Simulation summary

At the RPBE//r²SCAN+rVV10 level, the etch step *MoO2 + *Cl → MoO2Cl(g) (the Mo is an adatom, and takes Cl from the terrace) on Mo(110) + 5.4 Cl nm⁻² (terrace) (1.12 nm² supercell) (remark: not checked against measurements; the initial surface has a lower form) shows a reaction energy (to the adsorbed product in its lowest form found) of -0.50 eV.
According to r²SCAN+rVV10, an α-In2Se3 bilayer whose upper layer (4-fold side down) shifts laterally from BcCaB to CaAbC over an AcBbA lower layer (4-fold side up) (-1% in-plane biaxial strain, sites labeled bottom to top, uppercase for anions and lowercase for cations) (remark: not checked against measurements; a layer's own planes slip at some shifts, so it may keep its form only by symmetry) has an energy of a shear domain wall (Frenkel-Kontorova model) of 0.646 eV/nm, an energy of a tensile domain wall (Frenkel-Kontorova model) of 1.201 eV/nm and a width of a tensile domain wall (Frenkel-Kontorova model) of 7.02 nm.
At the r²SCAN+rVV10 level, an antipolar Pbca HfO2 (100) slab in vacuum (2 cation layers) (indices defined for lattice constants 10.0, 5.2, 5.0 Å, nothing adsorbed) (remark: not checked against measurements; the k-mesh can miss a band edge) shows an ionisation energy (mean of both faces) of 7.52 eV, an electron affinity (mean of both faces) of 3.12 eV and a computed band gap (counting any surface states) of 4.4 eV.
At the r²SCAN+rVV10 level, HfO2:Lu (Pca2₁, 18.8% cation-site substitution, 4.69% of O sites vacant for charge balance) (stress-free, Hf26Lu6O61 SQS supercell, one configuration) (remark: the polar phase is strongly distorted; a more distorted form of the stress-free polar phase is lower) shows a mean Born effective charge of Lu of 3.83 e, a mean Born effective charge of Hf of 5.10 e and a mean Born effective charge of O of -2.55 e.